DFT results

Crystal & Method & Remark & Work of separation, W_sep [J m-2] \\
\hline
the Σ5 (001) twist grain boundary in fcc Rh & DFT (r2SCAN) & not checked against measurements & 4.09 \\
FCC Cu grain boundary (Σ9, asymmetric tilt, axis [11̄0], planes (111)/(1̄1̄5)) & RPBE & not checked against measurements; a lower structure may exist; may depend on the cell's size & 1.88 \\
Σ65 (970)[001] symmetric tilt grain boundary in bcc W & DFT (r2SCAN) & not checked against measurements & 5.52 \\
Σ13 (431)/[1̄11] symmetric tilt CSL boundary in an fcc Al bicrystal & RPBE & not checked against measurements & 1.34 \\